Computed values

| formula | symmetry | method | average interband ε₂ between 800 and 2500 nm |
|---|---|---|---|
| zirconium palladium nitride (Zr₄PdN₂) | No. 63 | DFT-r2SCAN | 33 |
| chromium gallium carbide (Cr₃GaC₂) | No. 194 | DFT-r2SCAN | 36 |
| BiIn4Te3 | I4/mmm | r2SCAN+rVV10 | 11 |
| dysprosium cobalt silicide (DyCoSi₂) | No. 63 | DFT-r2SCAN | 24 |
| Sc3Ru3AlGe2 | P-62m | DFT-r2SCAN | 19 |
| intermetallic Ag₄Au₃In | No. 71 | DFT-r2SCAN | 39 |
| intermetallic Fe₃Ni₂Pd₂ | No. 65 | DFT-r2SCAN | 34 |
| intermetallic Ba₃Mg₃Sn₈ | No. 71 | DFT-r2SCAN | 27 |
| barium platinum antimonide (Ba₃Pt₂Sb₃) | No. 63 | r2SCAN+rVV10 | 12 |
| nickel tantalum selenide (Ni₂Ta₉Se₆) | No. 189 | DFT-r2SCAN | 26 |
| palladium platinum selenide (PdPtSe₄) | No. 10 | r2SCAN+rVV10 | 34 |
| ScMgZnSn | Pmmm | DFT-r2SCAN | 21 |